{"formula": "adsorbate-free Si(001)-(2×1)", "case": "reaction InCl3(g) → InCl2* + Cl* (dissociative adsorption; the two halves go to neighbouring atoms of two dimers in one row) at whichever two nearby dimer atoms give the lowest path (bare Si and bare Si), 2.36 nm² supercell", "xc": "rev-vdW-DF2//r2SCAN+rVV10", "remark": "r2SCAN+rVV10 missed its lab check on barriers; a barrierless path may exist; a higher saddle may lie on the way; a lower path may exist; a state with two lone dangling bonds may have a lower, spin-polarized form; its electronic state is in doubt; other bonds change too; the saddle covers only a later part of the step; the saddle covers only part of the step; the saddle may be that of another motion", "reverse activation energy [eV]": -0.07}
{"formula": "N(Si)2 dangling-bond defect near the Si(001)/Si3N4 interface", "case": "0.0 Å into the Si from interface 2, total charge -1, reaction: N-H + H in a bond of the channel → bare N + H2", "xc": "hybrid DFT (HSE06)", "remark": "one path at one site in one model; the bonds that change differ from those named; the end is hardly a minimum; not checked against measurements", "reverse activation energy [eV]": 0.02, "reaction energy, ΔE [eV]": 1.27}
{"formula": "oxygen vacancy (V_O) close to the interface between amorphous HfO2 and amorphous SiO2", "case": "0.6 Å into the amorphous HfO2 from interface 2, total charge +2, reaction: H in the O vacancy + H on a nearby anion → the vacancy + H2", "xc": "HISS", "remark": "one path at one site in one model; may include a change elsewhere in the stack; the products have a lower arrangement; not checked against measurements", "reverse activation energy [eV]": 1.21}
{"formula": "C DB with three Si nearest neighbours near the interface of SiO2/4H-SiC, polar faces", "case": "0.8 Å into the 4H-SiC from interface 2, the C face, (000-1), of 4H-SiC against SiO2, total charge +1, reaction: among the atoms of C-H + H in a bond of the channel, a step that breaks C-H and Si-H and forms C-H and C-Si", "xc": "DFT (r2SCAN)", "remark": "one path at one site in one model; a more direct path may be much lower; the products have a lower arrangement; the same calculation in HSE06 missed its lab check", "reverse activation energy [eV]": 0.79}